At the learned potential, on a structure that it relaxed and DFT didn't level, the (0001) facet of rhombohedral NaSc2Ti6Mo2N11 in R-3m (slab: large) shows an adsorption energy of O by a learned potential, on a structure that it relaxed and DFT didn't of 1.21 eV.